Zr3In2Ga (P4/mmm) by HSE => theoretical E_gap 0.00 eV
Sc3MgO (Pm-3m), on the lattice of Sc3ZnO by r²SCAN+rVV10 => theoretical E_gap 0.00 eV
Al3PO7 (R3m) by HSE => theoretical E_gap 7.42 eV
LiCa2AsO (P4/mmm), at the lattice parameters of LiCa2PO by r²SCAN => theoretical E_gap 0.61 eV
In2Ga2AlSb5 (Imm2) by HSE => theoretical E_gap 0.74 eV
Cd3N (P-6m2) by PBEsol+SOC => theoretical E_gap 0.00 eV
Ba2InO4 (I4/mmm) by AM05 => theoretical E_gap 0.00 eV
VSn3 (I4/mmm) by AM05 => theoretical E_gap 0.00 eV
YAu2Al (Fm-3m), on the lattice of ZrAu2Al by HSE => theoretical E_gap 0.00 eV
Sr4BaS5 (I4/mmm), on the lattice of Sr4PbS5 by WC => theoretical E_gap 2.08 eV
WSe4 (P4/mcc) by SG4 => theoretical E_gap 0.00 eV
alpha-AuO2F6, pressure: 4 GPa by r²SCAN+D3(BJ)-ATM => theoretical E_gap 0.73 eV
Cu2CdGeS2Te2 (Fmm2) by HISS => theoretical E_gap 1.28 eV
BN (Fmm2), +1.5% shear strain between [100] and [010] by r²SCAN+rVV10 => theoretical E_gap 3.89 eV [measured: unstrained BN (hexagonal, P63/mmc): band gap = 6.4 eV (approximate)]
Ge3TeSe8 (R-3m) by LDA => theoretical E_gap 0.00 eV
Y2In2Se (C2/m) by r²SCAN => theoretical E_gap 0.00 eV